When orthorhombic Sr2Ge [Pnma] is calculated with strained cells' levels (r2SCAN, without spin-orbit coupling), the electrons' deformation potential is 2.4 eV.
When Ag3 Ge5 P6 [No. 217] (temperature: 900, bands: hse06, carriers: electrons, doping: 19) is calculated with strained cells' levels (r2SCAN, without spin-orbit coupling), the electrons' deformation potential is 1.8 eV.
When Ra2SiSb4 [I-42d] (temperature: 300, bands: hse06, carriers: electrons, doping: 19) is calculated with strained cells' levels (r2SCAN, without spin-orbit coupling), the electrons' deformation potential is 1.5 eV.
We ran strained cells' levels (r2SCAN, without spin-orbit coupling) on Cu9 Sc5 Se12 [No. 157] (temperature: 300, bands: hse06, carriers: electrons, doping: 19) and found that its electrons' deformation potential is 1.0 eV.